r2SCAN predicts that a (013)-oriented surface of Lu₂WO₆ in P2/c has an IP of 6.60 eV.

r2SCAN, for the best-conducting or the mean polarisation gives Bi₂InO₆ in P4₂/mnm a ħω_p of the lowest plasmon (most conductive polarisation or polarisation average) of 1.16 eV.

Boltzmann transport with scattering in proportion to the density of states (r2SCAN's bands fitted to HSE06's, with spin-orbit coupling) predicts that Sc₂WB₆ in R3̄m (temperature: 600, bands: hse06, doping: 20) has a thermoelectric power for 10²⁰ electrons/cm³ at 600 K assuming a relaxation time inversely proportional to the density of states of -31 μV/K and a thermoelectric power for 10²⁰ holes/cm³ at 600 K in the DOS scattering model of -34 μV/K.

r2SCAN+rVV10 gives the (01-12) surface of BiScSe2 in R-3m a WF of 4.46 eV.